[PET-MAD corrected by r2SCAN, by classical dynamics] NaBaH3 in No. 62, element: H, temperature: 600, vacancies: 2 (remark: the mean slope of a curved Arrhenius plot): activation energy for H diffusion with 2% H vacancies from MD with a DFT-corrected potential = 0.19 eV